Simulation summary

Task: estimate the r²SCAN with HSE06 band edges result for interstitial Ta in wolframite-type gallium tantalate (P2/c) (remark: further charges may be stable).
Answer: N_unpaired (q = +5) 0.00, N_unpaired (q = +4) 1, N_unpaired (q = +2) 1, N_unpaired (q = 0) 1, N_unpaired (q = -1) 0.00 and N_unpaired (q = -2) 1

Task: estimate the r²SCAN with HSE06 band edges result for interstitial N in Li2CN2 (lithium carbodiimide) (I4/mmm).
Answer: N_unpaired (q = +1) 0.00, N_unpaired (q = 0) 1, N_unpaired (q = -1) 0.00 and N_unpaired (q = -2) 1

Q: What does r²SCAN with HSE06 band edges give for antisite In on the Sr sublattice in CaFe2O4-type strontium indate (remark: further charges may be stable)?
A: The N_unpaired (q = +1) is 0.00 and the N_unpaired (q = 0) is 1.

Task: estimate the r²SCAN with HSE06 band edges result for antisite Ga on the Se sublattice in CaGa2Se4 (calcium selenogallate) (Fddd) (32h site at (0.0, 0.09, 0.25)) (remark: further charges may be stable).
Answer: N_unpaired (q = +3) 0.00, N_unpaired (q = +2) 1, N_unpaired (q = +1) 0.00, N_unpaired (q = -1) 0.00, N_unpaired (q = -2) 1 and N_unpaired (q = -3) 0.00

Task: estimate the r²SCAN+rVV10 with HSE06 band edges result for a N-on-Te substitution in chalcopyrite lithium aluminum telluride (remark: further charges may be stable).
Answer: N_unpaired (q = 0) 1 and N_unpaired (q = -1) 0.00

Q: What does r²SCAN+rVV10 with HSE06 band edges give for a P-on-Si substitution in olivine-type Ca2SiSe4?
A: The N_unpaired (q = +1) is 0.00, the N_unpaired (q = 0) is 1 and the N_unpaired (q = -1) is 0.00.

Q: What does r²SCAN with HSE06 band edges give for a Mg-on-Al substitution in Al4 O8 Si1 (C2/m) (atomic position 4i: 0.24, 0, 0.64) (remark: further charges may be stable)?
A: The N_unpaired (q = 0) is 1 and the N_unpaired (q = -1) is 0.00.

Q: What does r²SCAN with HSE06 band edges give for a Sr vacancy defect in Al3 Ge2 O14 Sb1 Sr3 (P321) (remark: further charges may be stable)?
A: The N_unpaired (q = 0) is 0.00, the N_unpaired (q = -1) is 1 and the N_unpaired (q = -2) is 0.00.

Task: estimate the r²SCAN with HSE06 band edges result for Al on C's site in rhombohedral B4C (R-3m) (site 3a at 0 0 0).
Answer: N_unpaired (q = +1) 0.00, N_unpaired (q = 0) 1 and N_unpaired (q = -1) 0.00

Task: estimate the r²SCAN+rVV10 with HSE06 band edges result for interstitial Si in SiSe2 (silicon diselenide) (I-42d).
Answer: N_unpaired (q = +2) 0.00, N_unpaired (q = 0) 0.00, N_unpaired (q = -1) 1 and N_unpaired (q = -2) 0.00

Task: estimate the r²SCAN with HSE06 band edges result for a Cr-on-Pd substitution in Ba1 O8 P2 Pd1 (C2/m) (remark: further charges may be stable).
Answer: N_unpaired (q = +1) 1, N_unpaired (q = 0) 2 and N_unpaired (q = -1) 3

Task: estimate the r²SCAN with HSE06 band edges result for interstitial Ba in Ba3 O9 W2 (R-3c).
Answer: N_unpaired (q = +2) 0.00, N_unpaired (q = +1) 1 and N_unpaired (q = 0) 0.00

Task: estimate the r²SCAN with HSE06 band edges result for a Si-on-Ga substitution in Ba1 F1 Ga1 O4 Sr2 (I4/mcm) (remark: further charges may be stable).
Answer: N_unpaired (q = +1) 0.00 and N_unpaired (q = 0) 1

Q: What does r²SCAN with HSE06 band edges give for a vanadium vacancy defect in ScVO4 (scandium vanadate) (Cmcm) (remark: further charges may be stable)?
A: The N_unpaired (q = -3) is 0.00.

Task: estimate the r²SCAN with HSE06 band edges result for interstitial Zr in O24 P6 Sr1 Zr4 (R-3) (remark: further charges may be stable).
Answer: N_unpaired (q = +4) 0.00, N_unpaired (q = +3) 1, N_unpaired (q = +2) 2 and N_unpaired (q = 0) 2

Task: estimate the r²SCAN with HSE06 band edges result for a N-on-S substitution in Hg2 S3 Zn1 (Cmc2_1) (Wyck. 4a, frac. coords. 0 0.36 0.85).
Answer: N_unpaired (q = +2) 1, N_unpaired (q = +1) 0.00 and N_unpaired (q = -1) 0.00